Computed values

(101) face of α-cristobalite (SiO2) bearing 4.9 single silanols (≡Si–OH) per square nanometre, reaction O-SiHCl2* + H2 → O-SiH2Cl* + HCl (co-reactant's ligand exchange; following O-H* + SiHCl3 → O-SiHCl2* + HCl; the grafted Si is bonded to one O of the surface), 1.63 nm² surface cell
functional: r2SCAN+rVV10
position of the slab's highest filled level on the vacuum scale following the reaction and release of any volatile product: -7.75 eV
post-reaction slab LUMO (vs. vacuum, any volatile product removed): -1.41 eV
reaction-induced change in the cell's outward surface dipole, with any gaseous byproduct removed, relative to the surface before the step: 0.01 e Å